First-principles data

## α-quartz silicon(IV) oxide [P3$_{2}$21], iron interstitial (Fe$_{i}$), charge +1, spin 3/2, about C2 symmetry, nucleus: Fe with 4 O at 2.11 Å, part of the defect and with the most spin
PBEsol on HSE06 geometries results
remark: transition-metal guests' couplings missed their lab check; the orbital term is left out, and may be large
⁵⁷Fe Fermi contact coupling: -29.3 MHz
⁵⁷Fe dipolar hyperfine parameter A$_{dip}$ (A∥ = A$_{iso}$ + 2A_dip): -1.68 MHz

## interstitial H near the interface of Si4O5N2 on Si(001), 4.3 Å into the amorphous Si4O5N2 from interface 1, bonded to 1 N at charge +1, bonded to 1 Si at charge -1
HSE results
remark: one site in one model
total spin moment in charge state +1: 0.00 μB
nearest-neighbour distance of the H atom (H–N), q = +1: 1.029 Å
IAO charge of the H atom, charge state +1: 0.36 e

## amorphous oxide of In and Ga in the atomic ratio 3:1, O atom (bonded to 3 In and 1 Ga; 2.62 Å from the defect) at an O vacancy holding two H (charge 0; as two H on metals; the missing O was bonded to 1 In and 2 Ga; nearest metals Ga at 1.9 Å, Ga at 2.0 Å, In at 2.3 Å, In at 3.2 Å and Ga at 3.2 Å)
LAK on r2SCAN geometries results
remark: such values missed their lab check; a learned potential made the glass; the sign means little, as η is near 1
¹⁷O quadrupolar coupling constant C_Q: 2.09 MHz

## reaction Ni(tmeda)Cl2* → NiCl2* + tmeda* on Si-terminated NiSi2(111), tmeda: tetramethylethylenediamine
rev-vdW-DF2 results
remark: this method missed its lab check; the path may rise further; a lower path, on which other bonds change too, may exist; it probably has a faster way to split; only an estimate, as no saddle converged
intrinsic activation energy of the surface step, from the adsorbed reactant: 0.71 eV
E$_{a}$,app (from the gas-phase reactant): -0.88 eV

## gas-phase dissociation RuCpEt(CO) → RuCp(CO) + C2H5
r2SCAN-D4//ωB97X-D3(BJ) results
remark: not checked against measurements
bond dissociation energy at 0 K: 2.85 eV

## dissociative electron attachment to gas-phase C$_{2}$F$_{5}$Cl producing CF$_{2}$Cl⁻ and CF$_{3}$, parent molecule: chloropentafluoroethane
r2SCAN-D4//ωB97X-D3(BJ) results
remark: not checked against measurements
thermochemical threshold at 0 K: 1.71 eV

## aqueous cleavage of the As-O bond of As(OH)2-OAs(OH)2 (a cluster model of the native oxide of a III-V compound of As) by H3PO4, reactants plus 3 explicit H2O, etchant conc. 1 M, direct non-adduct route
r2SCAN-D4/SMD//B3LYP-D4 results
remark: this method missed its lab check
free energy of activation ΔG$_{act}$ (25 °C, max. rise from reactants or any prior minimum): 52.6 kJ mol⁻¹
log10 of the Eyring rate constant per bond (s⁻¹) at 25 °C and 1 M etchant: 3.6

## H-terminated Ge(111) (one H per surface Ge atom), etch step (*Ge)SiHF2 + HF(g) → *GeH + SiHF3(g) (HF breaking the last Si-Ge back bond), 1.25 nm² supercell
transition-state theory on HSE06-D3(BJ)//r2SCAN+rVV10 results
remark: r2SCAN+rVV10 missed its lab check on barriers
log10(r/s⁻¹) for barrier crossing per vacant site from the gas at 1 Torr and 25 °C: -17.4
log10(r/s⁻¹) for barrier crossing per vacant site from the gas at 1 Torr and 250 °C: -8.8
log10(r/s⁻¹) for barrier crossing per vacant site from the gas at 1 Torr and 600 °C: -4.2
decadic logarithm of the barrier-crossing rate constant in s⁻¹ from the adsorbed state at 25 °C: -11.1
decadic logarithm of the barrier-crossing rate constant in s⁻¹ from the adsorbed state at 250 °C: -1.3